* Li$_2$In$_2$STe$_3$ (space group C2, no. 5): PBEsol (remark: without LO-TO splitting) ω$_{max}$(Γ) 375 cm⁻¹
* MnSn$_2$ (space group P4/mmm, no. 123): r2SCAN (remark: not the ground state; without LO-TO splitting) ω$_{max}$(Γ) 194 cm⁻¹
* TlSbF$_4$ (space group C2, no. 5), +1% biaxial strain in the (001) plane: HSE06 (remark: without LO-TO splitting) ω$_{max}$(Γ) 533 cm⁻¹
* CdPbTeO$_6$ (space group P312, no. 149): HSE06 (remark: without LO-TO splitting) ω$_{max}$(Γ) 695 cm⁻¹
* ZnGeO$_3$ (space group Amm2, no. 38), +2.4% uniaxial strain along [010], other dimensions held: r2SCAN (remark: without LO-TO splitting) ω$_{max}$(Γ) 812 cm⁻¹
* CdSiP$_2$ (space group I$\bar{4}$2d, no. 122), -1% biaxial strain in the (100) plane: PBEsol (remark: without LO-TO splitting) ω$_{max}$(Γ) 483 cm⁻¹
* KSc$_2$F$_7$ (space group Cmmm, no. 65): r2SCAN (remark: without LO-TO splitting) ω$_{max}$(Γ) 545 cm⁻¹
* AuCuF$_6$ (space group R$\bar{3}$, no. 148): r2SCAN (remark: without LO-TO splitting) ω$_{max}$(Γ) 556 cm⁻¹